At the binary-encounter-Bethe (BEB) theory on Hartree-Fock orbitals with an ωB97M-V threshold level, gaseous TiCl3(NHtBu) (name: (tert-butylamido)trichlorotitanium) (remark: not checked against measurements; Hartree-Fock's electronic state may differ from DFT's) shows a rate coefficient for ionization by electron impact (Maxwell–Boltzmann distribution, k_BT_e = 2 eV) of 3.2e-16 m³/s, a rate coefficient for ionization by electron impact (Maxwell–Boltzmann distribution, k_BT_e = 3 eV) of 3.3e-15 m³/s, a rate coefficient for ionization by electron impact (Maxwell–Boltzmann distribution, k_BT_e = 5 eV) of 2.6e-14 m³/s and a rate coefficient for ionization by electron impact (Maxwell–Boltzmann distribution, k_BT_e = 10 eV) of 1.5e-13 m³/s.
At the binary-encounter-Bethe (BEB) theory on Hartree-Fock orbitals with an ωB97M-V threshold level, gaseous POBr (name: bromooxophosphorus) (remark: not checked against measurements) shows a rate coefficient for ionization by electron impact (Maxwell–Boltzmann distribution, k_BT_e = 2 eV) of 1.6e-16 m³/s, a rate coefficient for ionization by electron impact (Maxwell–Boltzmann distribution, k_BT_e = 3 eV) of 1.5e-15 m³/s, a rate coefficient for ionization by electron impact (Maxwell–Boltzmann distribution, k_BT_e = 5 eV) of 1e-14 m³/s and a rate coefficient for ionization by electron impact (Maxwell–Boltzmann distribution, k_BT_e = 10 eV) of 5.4e-14 m³/s.
At the binary-encounter-Bethe (BEB) theory on Hartree-Fock orbitals with an ωB97M-V threshold level, gaseous HfMeF3 (name: trifluoro(methyl)hafnium) (remark: not checked against measurements; Hartree-Fock's electronic state may differ from DFT's) shows a rate coefficient for ionization by electron impact (Maxwell–Boltzmann distribution, k_BT_e = 2 eV) of 7.4e-17 m³/s, a rate coefficient for ionization by electron impact (Maxwell–Boltzmann distribution, k_BT_e = 3 eV) of 7.7e-16 m³/s, a rate coefficient for ionization by electron impact (Maxwell–Boltzmann distribution, k_BT_e = 5 eV) of 6.6e-15 m³/s and a rate coefficient for ionization by electron impact (Maxwell–Boltzmann distribution, k_BT_e = 10 eV) of 4.4e-14 m³/s.
At the binary-encounter-Bethe (BEB) theory on Hartree-Fock orbitals with an ωB97M-V threshold level, gaseous Rh(SiH3) (name: (silyl)rhodium) (remark: not checked against measurements; Hartree-Fock's electronic state may differ from DFT's) shows a rate coefficient for ionization by electron impact (Maxwell–Boltzmann distribution, k_BT_e = 2 eV) of 5.5e-16 m³/s, a rate coefficient for ionization by electron impact (Maxwell–Boltzmann distribution, k_BT_e = 3 eV) of 3.6e-15 m³/s, a rate coefficient for ionization by electron impact (Maxwell–Boltzmann distribution, k_BT_e = 5 eV) of 2e-14 m³/s and a rate coefficient for ionization by electron impact (Maxwell–Boltzmann distribution, k_BT_e = 10 eV) of 8.6e-14 m³/s.
At the binary-encounter-Bethe (BEB) theory on Hartree-Fock orbitals with an ωB97M-V threshold level, gaseous SiMe2Br (name: bromodimethylsilicon) (remark: not checked against measurements) shows a rate coefficient for ionization by electron impact (Maxwell–Boltzmann distribution, k_BT_e = 2 eV) of 5.8e-16 m³/s, a rate coefficient for ionization by electron impact (Maxwell–Boltzmann distribution, k_BT_e = 3 eV) of 3.7e-15 m³/s, a rate coefficient for ionization by electron impact (Maxwell–Boltzmann distribution, k_BT_e = 5 eV) of 2.1e-14 m³/s and a rate coefficient for ionization by electron impact (Maxwell–Boltzmann distribution, k_BT_e = 10 eV) of 1e-13 m³/s.
At the binary-encounter-Bethe (BEB) theory on Hartree-Fock orbitals with an ωB97M-V threshold level, gaseous InMeBr (name: bromo(methyl)indium) (remark: not checked against measurements) shows a rate coefficient for ionization by electron impact (Maxwell–Boltzmann distribution, k_BT_e = 2 eV) of 6.1e-16 m³/s, a rate coefficient for ionization by electron impact (Maxwell–Boltzmann distribution, k_BT_e = 3 eV) of 3.9e-15 m³/s, a rate coefficient for ionization by electron impact (Maxwell–Boltzmann distribution, k_BT_e = 5 eV) of 2.1e-14 m³/s and a rate coefficient for ionization by electron impact (Maxwell–Boltzmann distribution, k_BT_e = 10 eV) of 9.3e-14 m³/s.
At the binary-encounter-Bethe (BEB) theory on Hartree-Fock orbitals with an ωB97M-V threshold level, gaseous TaMe5 (name: pentamethyltantalum) (remark: not checked against measurements; Hartree-Fock's electronic state may differ from DFT's) shows a rate coefficient for ionization by electron impact (Maxwell–Boltzmann distribution, k_BT_e = 2 eV) of 6.3e-16 m³/s, a rate coefficient for ionization by electron impact (Maxwell–Boltzmann distribution, k_BT_e = 3 eV) of 4.7e-15 m³/s, a rate coefficient for ionization by electron impact (Maxwell–Boltzmann distribution, k_BT_e = 5 eV) of 2.9e-14 m³/s and a rate coefficient for ionization by electron impact (Maxwell–Boltzmann distribution, k_BT_e = 10 eV) of 1.5e-13 m³/s.
At the binary-encounter-Bethe (BEB) theory on Hartree-Fock orbitals with an ωB97M-V threshold level, gaseous Si2 (name: disilicon) (remark: not checked against measurements) shows a rate coefficient for ionization by electron impact (Maxwell–Boltzmann distribution, k_BT_e = 2 eV) of 1.3e-15 m³/s, a rate coefficient for ionization by electron impact (Maxwell–Boltzmann distribution, k_BT_e = 3 eV) of 6.8e-15 m³/s, a rate coefficient for ionization by electron impact (Maxwell–Boltzmann distribution, k_BT_e = 5 eV) of 2.9e-14 m³/s and a rate coefficient for ionization by electron impact (Maxwell–Boltzmann distribution, k_BT_e = 10 eV) of 1e-13 m³/s.